Within PBEsol, ordered RuSi0.5Ge0.5 (P21) (lattice fixed to that of Fe2SiGe) is found to have a mean NN distance of 2.331 Å and an average Ru-site bond length (13 nearest neighbors) of 2.579 Å.